HSE06 + SOC gives holes in Cu2MgSiSe4 (space group I-42m) a Seebeck coefficient at 600 K (doping 1e+18 per cm³) of 649 μV/K, a Seebeck coefficient at 600 K (doping 1e+19 per cm³) of 452 μV/K, a Seebeck coefficient at 600 K (doping 1e+20 per cm³) of 266 μV/K and a Seebeck coefficient at 600 K (doping 1e+21 per cm³) of 130 μV/K. HSE06 + SOC predicts that mobile electrons in B2 Ca2 O5 (space group P212121, No. 19) has a Seebeck coefficient at 600 K (doping 1e+18 per cm³) of -504 μV/K, a Seebeck coefficient at 600 K (doping 1e+19 per cm³) of -308 μV/K and a Seebeck coefficient at 600 K (doping 1e+20 per cm³) of -132 μV/K.